DFT results

Compound	Case	Method	Result
w-AlN:Y with Y at 33.3% of cation sites	film orientation (0001), -3% biaxial strain, Al32Y16N48 simulation cell, one quasi-random structure	r2SCAN+rVV10	mean atomic charge of Al from Bader analysis 2.48 e
rock salt AlN with Li on 8.33% of the cation sites and Hf on 16.7% of the cation sites	stress-free, one quasi-random Al36Hf8Li4N48 cell	r2SCAN+rVV10	mean atomic charge of Al from Bader analysis 2.53 e; mean atomic charge of Li from Bader analysis 0.88 e; mean atomic charge of Hf from Bader analysis 2.39 e; mean atomic charge of N from Bader analysis -2.37 e
layered hexagonal AlN co-doped with 16.7 cat% Zn and 16.7 cat% Zr, held flat	epitaxially strained to the (0001) plane of the wurtzite phase at -3% biaxial strain, single Al32Zn8Zr8N48 SQS	r2SCAN+rVV10	mean atomic charge of Al from Bader analysis 2.50 e; mean atomic charge of Zn from Bader analysis 1.05 e; mean atomic charge of Zr from Bader analysis 2.29 e; mean atomic charge of N from Bader analysis -2.23 e
cubic (B1) Al0.75Sc0.25N with 8.33% cation-site Be and 8.33% anion-site O substitution	cell and ions relaxed to zero stress, single Al32Sc12Be4N44O4 SQS cell	r2SCAN+rVV10	mean atomic charge of Al from Bader analysis 2.53 e; mean atomic charge of Sc from Bader analysis 1.91 e; mean atomic charge of Be from Bader analysis 1.73 e; mean atomic charge of N from Bader analysis -2.37 e; mean atomic charge of O from Bader analysis -1.62 e
P21/c-phase ZrO2 with 6.25% of the cation sites taken by Al and 3.12% of the anion sites taken by Cl	cell and ions relaxed to zero stress, single Zr30Al2O62Cl2 SQS cell	r2SCAN+rVV10	mean atomic charge of Al from Bader analysis 2.59 e; mean atomic charge of Zr from Bader analysis 2.68 e; mean atomic charge of O from Bader analysis -1.35 e; mean atomic charge of Cl from Bader analysis -0.76 e
layered hexagonal (held flat) AlN with Mg on 16.7% of the cation sites and Si on 16.7% of the cation sites	clamped to the wurtzite phase's (0001) plane at +1% biaxial strain, one quasi-random Al32Mg8Si8N48 cell	r2SCAN+rVV10	mean atomic charge of Al from Bader analysis 2.52 e; mean atomic charge of Mg from Bader analysis 1.70 e; mean atomic charge of Si from Bader analysis 3.17 e; mean atomic charge of N from Bader analysis -2.50 e
layered hexagonal (held flat) AlN with Mg on 25% of the cation sites and Sn on 25% of the cation sites	stress-free, one quasi-random Al24Mg12Sn12N48 cell	r2SCAN+rVV10	mean atomic charge of Al from Bader analysis 2.51 e; mean atomic charge of Mg from Bader analysis 1.71 e; mean atomic charge of Sn from Bader analysis 2.12 e; mean atomic charge of N from Bader analysis -2.21 e
layered hexagonal AlN co-doped with 16.7 cat% Zn and 16.7 cat% Hf, held flat	epitaxially strained to the (0001) plane of the wurtzite phase at +1% biaxial strain, single Al32Zn8Hf8N48 SQS	r2SCAN+rVV10	mean atomic charge of Al from Bader analysis 2.52 e; mean atomic charge of Zn from Bader analysis 1.12 e; mean atomic charge of Hf from Bader analysis 2.33 e; mean atomic charge of N from Bader analysis -2.25 e